Computed values

crystal & method & net change in energy since the start [eV] \\
\hline
Si: silicon with 2 Cu and 1 Si added, structure 7215b7 & PBEsol & -0.15 \\